Computed values

Formula & Case & Theory & Remark & ⁶⁷Zn NMR quadrupolar coupling parameter C_Q [MHz] \\
\hline
amorphous indium gallium zinc oxide with an atomic ratio of In:Ga:Zn = 2:1:3 & Zn atom (bonded to 4 O; 4.00 Å from the defect) at interstitial H (charge -1; as H on metal; nearest metals In at 1.7 Å, Ga at 2.6 Å, Zn at 2.7 Å, Ga at 2.8 Å and Zn at 3.1 Å) & LAK on r2SCAN geometries & such values missed their lab check; a learned potential made the glass; usually not the lowest form at this charge; includes a lasting rearrangement of the glass & 6.7 \\
underdense amorphous InGaZnO$_{4}$ of density 4.75 g/cm³ & Zn atom (bonded to 4 O at 1.89 to 2.09 Å), quenched sample no. 7, free of defects & LAK on r2SCAN geometries & such values missed their lab check; a learned potential made the glass & 24.6 \\